(110)-oriented B2 CoAl surface, 6.0-Å-thick slab | PBEsol | surface energy 2.46 J/m2
(11-20)-oriented hcp Re surface, 5.5-Å-thick slab | EAM (force field) | surface energy 2.93 J/m2
CrFe2 (Fmmm), (001) surface, 11.8 Å film | PBEsol (remark: not the ground state) | surface energy 2.94 J/m2
CsAgF3 (I4/mcm), (100) surface, 12.6 Å film | PBEsol | surface energy 0.28 J/m2
Ni2MnIn (Fm-3m), (110) surface, 8.6 Å film | PBEsol (remark: doubtful: it includes the strain energy of another functional's geometry) | surface energy 1.87 J/m2
TiO2(B) (C2/m), (100) surface, 17.6 Å film | PBE | surface energy 0.74 J/m2 [measured: TiO2 (rutile, P42/mnm): mean surface energy = 2.2 J/m² (calorimetry)]
(010)-oriented monoclinic NbW₂SiGe₅ surface (Cm), 4.7-Å-thick slab | PBE (remark: doubtful: it includes the strain energy of another functional's geometry) | surface energy 1.55 J/m2
(010)-oriented orthorhombic Nb₂AsP surface (Imm2), 3.4-Å-thick slab | PBE (remark: doubtful: it includes the strain energy of another functional's geometry) | surface energy 1.81 J/m2
CrTaN2 (Cm), (010) surface, 4.1 Å film | r2SCAN (remark: not the ground state; doubtful: it includes the strain energy of another functional's geometry) | surface energy 1.74 J/m2
(100)-oriented tetragonal SrPd₂Ge₂ surface (I4/mmm), 8.7-Å-thick slab | PBEsol | surface energy 1.04 J/m2
(010)-oriented monoclinic InTe surface (C2/m), 8.8-Å-thick slab | PET-OMAD-S (machine-learned potential) | surface energy 0.25 J/m2
(11-20)-oriented trigonal ScCuS₂ surface (P3m1), 3.7-Å-thick slab | PBEsol | surface energy 0.58 J/m2
MgZnSSe (P3m1), (11-20) surface, 10.1 Å film | PBE+U (remark: doubtful: it includes the strain energy of another functional's geometry) | surface energy 0.41 J/m2
orthorhombic tridymite (SiO₂) (C222₁), (110) surface plane, 13.2-Å-thick slab | r2SCAN | surface energy 1.97 J/m2 [measured: SiO2 (phase not stated): mean surface energy = 0.287 J/m² (surface free energy in vacuo)]
(001)-oriented rock salt TaC surface (Fm-3m), 6.7-Å-thick slab | WC (remark: doubtful: it includes the strain energy of another functional's geometry) | surface energy 1.78 J/m2 [measured: TaC (phase not stated): mean surface energy = 1.29 J/m² (1373 K)]
(110)-oriented orthorhombic Ta₂CuAl surface (Pmmm), 9.3-Å-thick slab | PET-MAD-S 1.6 (machine-learned potential) | surface energy 2.25 J/m2
(100)-oriented tetragonal Al₃In surface (I4/mmm), 10.5-Å-thick slab | PET-OMat-S (machine-learned potential) | surface energy 0.55 J/m2
(11-20)-oriented trigonal Pb₃GeSn₂ surface (P3m1), 9.5-Å-thick slab | PBE | surface energy 0.40 J/m2
(001)-oriented orthorhombic MoFe₂B₄ surface (Immm), 18.8-Å-thick slab | PBEsol | surface energy 2.74 J/m2
(11-20)-oriented rhombohedral CoCu surface (R-3m), 4.9-Å-thick slab | PET-OMat-S (machine-learned potential) | surface energy 2.00 J/m2
(100)-oriented orthorhombic AgCu₂Sn surface (Pmn2₁), 4.4-Å-thick slab | PBEsol | surface energy 0.94 J/m2
(11-20)-oriented rhombohedral Cu₅Zn₂ surface (R-3m), 5.3-Å-thick slab | PET-OMat-S (machine-learned potential) | surface energy 1.38 J/m2
NaNbO2 (P63/mmc), (11-20) surface, 7.4 Å film | PBE | surface energy 1.72 J/m2
(11-20)-oriented rhombohedral InAlAsSb surface (R3m), 6.5-Å-thick slab | PW91 (remark: doubtful: it includes the strain energy of another functional's geometry) | surface energy 0.45 J/m2
(010)-oriented monoclinic Si₂GeC surface (Cm), 8.6-Å-thick slab | PBEsol | surface energy 0.77 J/m2
(010)-oriented monoclinic Ti₃CN₂ surface (C2/c), 13.5-Å-thick slab | PBE (remark: doubtful: it includes the strain energy of another functional's geometry) | surface energy 3.37 J/m2
(010)-oriented orthorhombic PtSi surface (Pnma), 7.3-Å-thick slab | WC (remark: doubtful: it includes the strain energy of another functional's geometry) | surface energy 1.64 J/m2
HfCuGe (I4/mmm), (001) surface, 13.3 Å film | PET-OMat-S (machine-learned potential) | surface energy 1.57 J/m2
Na2ZnHfO4 (C2/m), (010) surface, 4.7 Å film | PBEsol | surface energy 1.68 J/m2
Tl3AsSe3 (R3m), (11-20) surface, 4.9 Å film | PBEsol | surface energy 0.25 J/m2
(11-20)-oriented trigonal CdHgS₂ surface (P3m1), 6.2-Å-thick slab | PW91 (remark: doubtful: it includes the strain energy of another functional's geometry) | surface energy 0.25 J/m2
(010)-oriented monoclinic Cd₃Zn₂S₅ surface (Cm), 4.0-Å-thick slab | PBEsol | surface energy 0.37 J/m2